Calculated properties

At the r²SCAN level, Ga2CuNaTe4 (space group I-42m) (remark: without spin-orbit coupling) shows a calculated band gap of 0.2 eV.
At the HSE06 level, BaSrErTaO6 (space group Cm) (remark: 4f levels left out) shows a calculated band gap of 5.3 eV.
At the HSE06+D3 level, Sn2Na2Rb2Sb2BrCl (space group R3m) shows a calculated band gap of 1.7 eV.
According to r²SCAN, NiCo2Fe3Si2 (space group P42/mcm) has a calculated band gap of 0.0 eV.